1. FrKTe4 (francium potassium telluride) [P4/mmm, no. 123]: r²SCAN+rVV10 R at λ = 450 nm 68 %, R at λ = 550 nm 69 %, R at λ = 633 nm 69 %, R at λ = 650 nm 69 %
2. BaIn3Sn intermetallic [Imm2, no. 44]: r2SCAN number of 5p electrons per barium atom in filled states 6.0, DOS-weighted average of E − EF over occupied Ba 5p states -14.70 eV, number of 5s electrons per indium atom in filled states 1.2, DOS-weighted average of E − EF over occupied In 5s states -5.67 eV, number of 5p electrons per indium atom in filled states 2.2, DOS-weighted average of E − EF over occupied In 5p states -3.19 eV
3. CuSnSbS4 [Imma]: r2SCAN density of states at the Fermi level with spin-orbit coupling 0.20 per eV per atom
4. Na3Ag3ZnCl8 [R-3m]: r2SCAN mean Bader basin volume V_Bader of Na 9.1 Å3, mean Bader basin volume V_Bader of Ag 19.9 Å3, mean Bader basin volume V_Bader of Zn 10.6 Å3, mean Bader basin volume V_Bader of Cl 29.4 Å3
5. C6H9Cl3O3 [P21, no. 4]: r²SCAN+rVV10 heat of formation -0.44 eV per atom
6. Ni4SrGeP2 [P4/mmm, no. 123]: r2SCAN DOS(EF) 0.66 per eV per atom
7. CaNi6Sn6 intermetallic [Immm, no. 71]: r2SCAN PDOS(EF) of calcium 3d orbitals per eV per atom of Ca 0.59, PDOS(EF) of nickel 3d orbitals per eV per atom of Ni 0.73, PDOS(EF) of tin 5s orbitals per eV per atom of Sn 0.079, PDOS(EF) of tin 5p orbitals per eV per atom of Sn 0.33
8. LaSc2In2 [P4/mbm]: r2SCAN interband part of Im ε(ω) at a photon energy of 0.5 eV 73, interband part of Im ε(ω) at a photon energy of 0.75 eV 38, interband part of Im ε(ω) at a photon energy of 1 eV 29, interband part of Im ε(ω) at a photon energy of 1.25 eV 26, interband part of Im ε(ω) at a photon energy of 1.5 eV 20, interband part of Im ε(ω) at a photon energy of 2 eV 19